Simulation summary

LDA predicts that Li$_2$TlMnBr$_6$ (100) (P-1, no. 2) (20.8 Å film) has a work function Φ of 5.74 eV.